First-principles data

Q: What does r2SCAN+rVV10 give for LiBiSe2 (Fd-3m, no. 227)?
A: The hydrogenic acceptor level depth EA − EV is 3.3 meV, the aB* of a hydrogen-like acceptor is 25.3 Å and the total (electronic + ionic) dielectric constant ε0 for screening of a point charge is 80.5.